DFT results

[PBEsol on HSE06 geometries] GaAs (gallium arsenide), osmium on the gallium site, q = 0, S = 1/2, approximately C_3v symmetry (remark: sensitive to the k-mesh): net spin magnetization summed over all As sites = 0.33 electrons, net spin magnetization summed over all Ga sites = 0.27 electrons, net spin magnetization summed over all Os sites = 0.40 electrons